Simulation summary

a photodiode's simulation (drift-diffusion, with HSE06's gap and AMSET on r2SCAN's bands) gives TlSbSeS (P-1) a saturation photocurrent density of 1872.3 A/cm² and a quantum efficiency η at λ = 580 nm of 100 %.